Task: estimate the r²SCAN on r²SCAN+rVV10 geometries result for one Cl2 molecule in BPSG with an atomic ratio B:P:Si = 3:2:14 (modeled as Si₂₈B₆P₄O₇₅) (at one cell's bottleneck, in a ring of 8 Si, 1 P and 9 O atoms, centred 2.29 Å from the nearest atom of the undisturbed glass, closest contact Cl to O 2.68 Å) (remark: not checked against measurements; the glass is a bond-switching model; bonds of the glass change; a lower path may be missing).
Answer: barrier to permeation (highest point of the easiest path through the glass, relative to the free gas) 2.46 eV and barrier to diffusion (highest point of the easiest path through the glass, relative to the lowest site) 2.65 eV

Task: estimate the PBE0-D3(BJ) on r²SCAN+rVV10 geometries result for one Kr atom in glassy AlN (remark: not checked against measurements; a learned potential made the glass; in some cells a lower path may be missing, or the gas only turns or shifts at the saddle).
Answer: barrier to permeation (highest point of the easiest path through the glass, relative to the free gas, median over 5 cells) 8.49 eV and barrier to diffusion (highest point of the easiest path through the glass, relative to the lowest site, median over 5 cells) 5.49 eV

Task: estimate the r²SCAN+rVV10 result for one He atom in glassy Si₂N₂O (at one cell's bottleneck, in a ring of 6 Si, 5 N and 1 O atoms, centred 1.97 Å from the nearest atom of the undisturbed glass, closest contact He to O 2.09 Å) (remark: not checked against measurements; a learned potential made the glass).
Answer: barrier to permeation (highest point of the easiest path through the glass, relative to the free gas) 0.73 eV, barrier to diffusion (highest point of the easiest path through the glass, relative to the lowest site) 0.79 eV and zero-point correction to the barrier to permeation 0.06 eV

Q: What does PBE0-D3(BJ) on r²SCAN+rVV10 geometries give for one NO molecule in amorphous hydrogenated silicon carbonitride (a-SiCN:H) containing 39 at.% hydrogen (Si₃₆N₂₂C₂₈H₅₄ model) (at one cell's bottleneck, centred 1.95 Å from the nearest atom of the undisturbed glass, closest contact N to H 2.12 Å) (remark: not checked against measurements; the glass is a bond-switching model; the search can miss sites where the gas takes an electron or reacts)?
A: The barrier to permeation (highest point of the easiest path through the glass, relative to the free gas) is 0.26 eV and the barrier to diffusion (highest point of the easiest path through the glass, relative to the lowest site) is 0.45 eV.

Task: estimate the rev-vdW-DF2 on r²SCAN+rVV10 geometries result for one CO2 molecule in hybrid organosilica glass (SiCOH) with CH₂ substituted for one in four bridging oxygens (simulation cell Si₃₂C₁₆O₄₈H₃₂) (at one cell's bottleneck, in a ring of 9 Si, 1 C and 8 O atoms, centred 2.24 Å from the nearest atom of the undisturbed glass, closest contact O to H 2.08 Å) (remark: not checked against measurements; the glass is a bond-switching model; a lower path may be missing).
Answer: barrier to permeation (highest point of the easiest path through the glass, relative to the free gas) 1.05 eV and barrier to diffusion (highest point of the easiest path through the glass, relative to the lowest site) 1.44 eV

Task: estimate the r²SCAN on r²SCAN+rVV10 geometries result for one H2 molecule in methyl-terminated OSG (SiCOH) with Me/Si = 1.0 (Si₂₂C₂₂O₃₃H₆₆ cell) (at one cell's bottleneck, centred 2.02 Å from the nearest atom of the undisturbed glass, closest contact H to H 2.34 Å) (remark: not checked against measurements; the glass is a bond-switching model).
Answer: barrier to permeation (highest point of the easiest path through the glass, relative to the free gas) 0.14 eV and barrier to diffusion (highest point of the easiest path through the glass, relative to the lowest site) 0.18 eV

Task: estimate the r²SCAN on r²SCAN+rVV10 geometries result for one CO molecule in organosilicate glass (SiCOH) with two methyl groups to three Si (modelled as Si27C18O45H54) (remark: not checked against measurements; the glass is a bond-switching model; in some cells a lower path may be missing, or the top is approximate, as no saddle converged, or one of the path's saddles is unconfirmed, so the barrier may be too low).
Answer: barrier to permeation (highest point of the easiest path through the glass, relative to the free gas, median over 5 cells) 0.33 eV and barrier to diffusion (highest point of the easiest path through the glass, relative to the lowest site, median over 5 cells) 0.38 eV

Q: What does r²SCAN on r²SCAN+rVV10 geometries give for one N2 molecule in hydrogenated amorphous silicon carbonitride (SiCN:H) with 21% H (modelled as Si46N32C26H28) (at one cell's bottleneck, in a ring of 9 Si, 4 C and 5 N atoms, centred 1.38 Å from the nearest atom of the undisturbed glass, closest contact N to H 1.92 Å) (remark: not checked against measurements; the glass is a bond-switching model; for the intact gas, which may also react with the glass)?
A: The barrier to permeation (highest point of the easiest path through the glass, relative to the free gas) is 2.66 eV and the barrier to diffusion (highest point of the easiest path through the glass, relative to the lowest site) is 2.18 eV.

Q: What does r²SCAN on r²SCAN+rVV10 geometries give for one Ne atom in amorphous fluorinated silicon oxide (SiOF) with 7 at.% fluorine (simulation cell Si₃₆F₈O₆₈) (at one cell's bottleneck, in a ring of 8 Si and 8 O atoms, centred 2.38 Å from the nearest atom of the undisturbed glass, closest contact Ne to O 2.58 Å) (remark: not checked against measurements; the glass is a bond-switching model)?
A: The barrier to permeation (highest point of the easiest path through the glass, relative to the free gas) is 0.15 eV and the barrier to diffusion (highest point of the easiest path through the glass, relative to the lowest site) is 0.20 eV.

Task: estimate the r²SCAN on r²SCAN+rVV10 geometries result for one CO molecule in hydrogenated amorphous carbon (a-C:H) with 36% H (modelled as C96H54) (at one cell's bottleneck, centred 1.78 Å from the nearest atom of the undisturbed glass, closest contact C to H 1.85 Å) (remark: not checked against measurements; the glass is a bond-switching model; for the intact gas, which may also react with the glass; a lower path may be missing).
Answer: barrier to permeation (highest point of the easiest path through the glass, relative to the free gas) 1.31 eV and barrier to diffusion (highest point of the easiest path through the glass, relative to the lowest site) 1.42 eV

Task: estimate the r²SCAN+rVV10 result for one HCl molecule in non-crystalline SiO₂ with 1 mol of OH per 6 mol of Si (simulation cell Si₃₆O₇₅H₆) (at one cell's bottleneck, in a ring of 7 Si and 7 O atoms, centred 2 Å from the nearest atom of the undisturbed glass, closest contact H to O 1.82 Å) (remark: not checked against measurements; the glass is a bond-switching model; a lower path may be missing).
Answer: barrier to permeation (highest point of the easiest path through the glass, relative to the free gas) 1.45 eV, barrier to diffusion (highest point of the easiest path through the glass, relative to the lowest site) 1.96 eV and zero-point correction to the barrier to permeation 0.07 eV

Task: estimate the r²SCAN on r²SCAN+rVV10 geometries result for one He atom in glassy Ga₂O₃ (at one cell's bottleneck, in a ring of 5 Ga and 5 O atoms, centred 1.7 Å from the nearest atom of the undisturbed glass, closest contact He to O 1.98 Å) (remark: not checked against measurements; a learned potential made the glass).
Answer: barrier to permeation (highest point of the easiest path through the glass, relative to the free gas) 1.25 eV and barrier to diffusion (highest point of the easiest path through the glass, relative to the lowest site) 0.99 eV

Q: What does r²SCAN+rVV10 give for one Ne atom in hydrogenated amorphous SiC with 42 atomic percent hydrogen (simulated as Si₄₀C₄₄H₆₀) (at one cell's bottleneck, in a ring of 12 Si and 12 C atoms, centred 1.52 Å from the nearest atom of the undisturbed glass, closest contact Ne to H 1.95 Å) (remark: not checked against measurements; the glass is a bond-switching model)?
A: The barrier to permeation (highest point of the easiest path through the glass, relative to the free gas) is 0.98 eV, the barrier to diffusion (highest point of the easiest path through the glass, relative to the lowest site) is 1.02 eV and the zero-point correction to the barrier to permeation is 0.03 eV.

Q: What does r²SCAN+rVV10 give for one H2O molecule in low-k organosilicate glass (SiCOH) with a 1:3 CH3:Si ratio (Si₃₀C₁₀O₅₅H₃₀ supercell) (at one cell's bottleneck, in a ring of 10 Si and 10 O atoms, centred 2.58 Å from the nearest atom of the undisturbed glass, closest contact H to O 1.86 Å) (remark: not checked against measurements; the glass is a bond-switching model)?
A: The barrier to permeation (highest point of the easiest path through the glass, relative to the free gas) is -0.08 eV, the barrier to diffusion (highest point of the easiest path through the glass, relative to the lowest site) is 0.47 eV and the zero-point correction to the barrier to permeation is 0.10 eV.

Q: What does r²SCAN+rVV10 give for one N2 molecule in glassy SiO₂ (at one cell's bottleneck, in a ring of 9 Si and 9 O atoms, centred 2.23 Å from the nearest atom of the undisturbed glass, closest contact N to O 2.60 Å) (remark: not checked against measurements; a learned potential made the glass)?
A: The barrier to permeation (highest point of the easiest path through the glass, relative to the free gas) is 0.87 eV, the barrier to diffusion (highest point of the easiest path through the glass, relative to the lowest site) is 1.17 eV and the zero-point correction to the barrier to permeation is 0.05 eV.

Q: What does r²SCAN+rVV10 give for one NH3 molecule in amorphous SiOCN (hydrogen content 11 at.%, cell composition Si₄₀O₄₀N₁₈C₁₀H₁₄) (at one cell's bottleneck, in a ring of 8 Si, 2 C, 1 N and 5 O atoms, centred 2.22 Å from the nearest atom of the undisturbed glass, closest contact H to N 1.91 Å) (remark: not checked against measurements; the glass is a bond-switching model)?
A: The barrier to permeation (highest point of the easiest path through the glass, relative to the free gas) is 0.39 eV, the barrier to diffusion (highest point of the easiest path through the glass, relative to the lowest site) is 1.28 eV and the zero-point correction to the barrier to permeation is 0.12 eV.

Task: estimate the rev-vdW-DF2 on r²SCAN+rVV10 geometries result for one CO2 molecule in amorphous SiBCN (hydrogen content 8 at.%, cell composition Si₂₈B₂₄N₅₄C₈H₁₀) (at one cell's bottleneck, centred 2.43 Å from the nearest atom of the undisturbed glass, closest contact O to H 1.92 Å) (remark: not checked against measurements; the glass is a bond-switching model; for the intact gas, which may also react with the glass; the gas reacts beyond the saddle).
Answer: barrier to permeation (highest point of the easiest path through the glass, relative to the free gas) 0.59 eV and barrier to diffusion (highest point of the easiest path through the glass, relative to the lowest site) 1.13 eV

Task: estimate the PBE0-D3(BJ) on r²SCAN+rVV10 geometries result for one N2 molecule in a-Si:H with 10 at.% H (H₁₂Si₁₀₈ model) (remark: not checked against measurements; a learned potential made the glass; for the intact gas, which may also react with the glass; may be too low, as a cell with no path isn't counted; in some cells the gas is partly an ion, which semilocal DFT favours).
Answer: barrier to permeation (highest point of the easiest path through the glass, relative to the free gas, median over 3 cells) 2.43 eV and barrier to diffusion (highest point of the easiest path through the glass, relative to the lowest site, median over 3 cells) 2.07 eV

Task: estimate the PBE0-D3(BJ) on r²SCAN+rVV10 geometries result for one H2 molecule in glassy Al₂O₃ (at one cell's bottleneck, in a ring of 6 Al and 6 O atoms, centred 1.62 Å from the nearest atom of the undisturbed glass, closest contact H to Al 1.91 Å) (remark: not checked against measurements; a learned potential made the glass).
Answer: barrier to permeation (highest point of the easiest path through the glass, relative to the free gas) 2.51 eV and barrier to diffusion (highest point of the easiest path through the glass, relative to the lowest site) 2.56 eV

Task: estimate the rev-vdW-DF2 on r²SCAN+rVV10 geometries result for one HF molecule in Si₄₂C₁₀O₆₄ model of amorphous silicon oxycarbide containing 9 at.% carbon and no hydrogen (at one cell's bottleneck, in a ring of 10 Si, 1 C and 9 O atoms, centred 2.41 Å from the nearest atom of the undisturbed glass, closest contact H to O 1.63 Å) (remark: not checked against measurements; the glass is a bond-switching model; for the intact gas, which may also react with the glass; one of the path's saddles is unconfirmed, so the barrier may be too low).
Answer: barrier to permeation (highest point of the easiest path through the glass, relative to the free gas) -0.10 eV and barrier to diffusion (highest point of the easiest path through the glass, relative to the lowest site) 0.42 eV

Q: What does r²SCAN on r²SCAN+rVV10 geometries give for one He atom in amorphous HfSiO4 (at one cell's bottleneck, in a ring of 4 Hf, 2 Si and 6 O atoms, centred 2 Å from the nearest atom of the undisturbed glass, closest contact He to O 2.29 Å) (remark: not checked against measurements; a learned potential made the glass)?
A: The barrier to permeation (highest point of the easiest path through the glass, relative to the free gas) is 0.35 eV and the barrier to diffusion (highest point of the easiest path through the glass, relative to the lowest site) is 0.37 eV.

Q: What does r²SCAN+rVV10 give for one HCl molecule in glassy Si₄O₅N₂ (remark: not checked against measurements; a learned potential made the glass; for the intact gas, which may also react with the glass; in some cells a lower path may be missing, or the top is approximate, as no saddle converged)?
A: The barrier to permeation (highest point of the easiest path through the glass, relative to the free gas, median over 5 cells) is 2.73 eV, the barrier to permeation with zero-point energy (highest point of the easiest path through the glass, relative to the free gas, median over 5 cells) is 2.81 eV, the barrier to diffusion (highest point of the easiest path through the glass, relative to the lowest site, median over 5 cells) is 2.94 eV and the barrier to diffusion with zero-point energy (highest point of the easiest path through the glass, relative to the lowest site, median over 5 cells) is 2.96 eV.

Task: estimate the r²SCAN+rVV10 result for one N2 molecule in sp²-bonded amorphous phase of BN (at one cell's bottleneck, in a ring of 5 B and 5 N atoms, centred 1.93 Å from the nearest atom of the undisturbed glass, closest contact N to B 1.95 Å) (remark: not checked against measurements; the glass is a bond-switching model; for the intact gas, which may also react with the glass).
Answer: barrier to permeation (highest point of the easiest path through the glass, relative to the free gas) 5.51 eV, barrier to diffusion (highest point of the easiest path through the glass, relative to the lowest site) 5.92 eV and zero-point correction to the barrier to permeation 0.09 eV

Task: estimate the rev-vdW-DF2 on r²SCAN+rVV10 geometries result for one Ar atom in amorphous HfO2 (at one cell's bottleneck, in a ring of 5 Hf and 5 O atoms, centred 1.59 Å from the nearest atom of the undisturbed glass, closest contact Ar to O 2.48 Å) (remark: not checked against measurements; a learned potential made the glass; bonds of the glass change; a lower path may be missing).
Answer: barrier to permeation (highest point of the easiest path through the glass, relative to the free gas) 5.42 eV and barrier to diffusion (highest point of the easiest path through the glass, relative to the lowest site) 3.07 eV